- a single Cu adatom on W(110) with Ag in a quarter of its top layer: r²SCAN+rVV10 (remark: the added element's arrangement is assumed) energy change on exchange with a surface atom -0.526 eV
- beta-Si3N4, pair made of a C-on-Si substitution and a C-on-N substitution, charge +2, spin 1/2, on the N site with 3 Si at a mean 1.73 Å, about Cs symmetry, nucleus: Si with 4 N at 1.71 to 1.80 Å, 4.1 Å from the atom with the most spin, mean of 2 alike: DFT-HSE06 (remark: the isotropic part lacks core polarization) principal ²⁹Si hyperfine value (smallest in size) -9.08 MHz, principal ²⁹Si hyperfine value (middle in size) -9.18 MHz, principal ²⁹Si hyperfine value (largest in size) -13.0 MHz